Calculated properties

crystal & symmetry & case & method & result \\
\hline
SnSb$_3$Te$_6$ & Cm & - & LDA & density of states within about 0.2 eV of the Fermi level 0.364 states/eV per atom \\
TiNb$_2$Mo$_3$ & P4/mmm & - & PET-OMat-S (machine-learned potential) & elastic constant C44 9.40 GPa; Poisson's ratio (Hill average) 0.437; longitudinal speed of sound in a polycrystal 5.071 km/s; transverse speed of sound in a polycrystal 1.696 km/s; elastic Debye temperature 225.3 K \\
ZrNbW$_4$ & F-43m & Hf on the W site (Hf$_{W}$), 1 of 16 replaced & LDA & density of states within about 0.4 eV of the Fermi level 0.532 states/eV per atom \\
MgSbSe$_2$I & C2/m & (010)-oriented surface, d$_{slab}$ = 6.1 Å & HISS+SOC & calculated band gap 1.27 eV \\